Simulation summary

compound & space group & method & remark & density ρ [g cm⁻³] \\
\hline
Pd6Te & R-3m & r2SCAN meta-GGA & elastically unstable & 11.4 \\